| Formula | Symmetry | System | Functional | V–C nearest-neighbour bond length for charge 0 [Å] | Displacement of V from the lattice site in charge state 0 [Å] |
|---|---|---|---|---|---|
| 4H-SiC | P63mc | vanadium (V, which isn't a vacancy) on C's site, on the 2a site with 4 Si neighbours at a mean 1.89 Å | DD-RSH-CAM | 2.18 | 1.25 |